Simulation summary

We ran r2SCAN on Si incorporated on the Hf sublattice neighboring Si incorporated on the Hf sublattice in monoclinic hafnium(IV) oxide (charge 0) (remark: such values missed their lab check, which had only other elements) and found that its initial-state ΔBE(Hf 4f) vs. defect-free crystal (single atom at r = 2.7 Å from defect center) is 0.46 eV.
We ran r2SCAN on Sb incorporated on the Hf sublattice in ordered Hf<sub>0.5</sub>Zr<sub>0.5</sub>O<sub>2</sub> in Pc (polar orthorhombic phase, Hf and Zr in alternate (001) planes, charge +1) (remark: such values missed their lab check, which had only other elements; the frozen core may make Hf's shifts 10 to 20% too large) and found that its initial-state ΔBE(Hf 4f) vs. defect-free crystal (single atom at r = 3.5 Å from defect center) is 0.19 eV.